First-principles data

We ran r2SCAN+SOC on Si2Ge3C [Cm, No. 8] and found that its V/N is 17 A^3/atom. When Mg5ZnO6 [R32, No. 155] (+1% biaxial strain in the (0001) plane) is calculated with OFR2, the V/N is 11 A^3/atom.